First-principles data

| formula | symmetry | method | calculated k-mesh bandgap (can be wider than the actual bandgap, values under 0.1 eV given as 0) [eV] |
|---|---|---|---|
| NiBSi9C9 | P3m1 | PBE | 0.00 |